Q: What does HSE06@PBE give for SiO2 (silica) (space group No. 46)?
A: The theoretical E_g is 7.44 eV.
As measured, SiO2 (quartz, P3121) has a band gap of 9.0 eV (approximate).

Q: What does PET-MAD-S 1.6 (machine-learned potential) give for Pd5InAs (space group P4/mmm) (-3% biaxial strain in the (001) plane)?
A: The average volume per atom is 15.7 Å^3/atom.

Task: estimate the SevenNet-0 (machine-learned potential) result for InAlCdO4 (space group No. 160).
Answer: C44 24.62 GPa, Poisson's ratio (Hill) 0.389, v_L (polycrystal) 5.701 km/s, S-wave velocity of the polycrystalline material 2.426 km/s and elastic Debye temperature θ_D 349.6 K

Task: estimate the GGA-PBE result for CuCo3 (space group R-3m).
Answer: crystallographic density D_x 8.957 g/cm³, mean nearest-neighbour (NN) spacing 2.473 Å, lattice constant a 2.496 Å, lattice constant c 24.78 Å and average distance from the Co site to its 12 nearest neighbors 2.498 Å

Task: estimate the GGA-PBE result for RuIn3 (space group No. 136) (+3% uniaxial deformation along [110], cell otherwise fixed).
Answer: mean nearest-neighbour (NN) spacing 2.723 Å, minimum distance from Ru to its nearest neighbors 2.689 Å and distance from Ru to its farthest first-shell neighbor 3.213 Å

Task: estimate the GGA-PBE result for InGa2Sb3 (space group No. 156).
Answer: theoretical E_g 0.00 eV

Task: estimate the GGA-PBE result for NaFeO2 (sodium ferrite) (space group No. 12) (biaxially strained by +1% in the (100) plane).
Answer: distance from Na to its farthest first-shell neighbor 2.428 Å and out-of-plane strain ε_⊥ for the (100) orientation -0.692 %

Q: What does DFT-LDA give for Ti3SnC4 (space group No. 215)?
A: The formation energy is 0.16 eV/atom.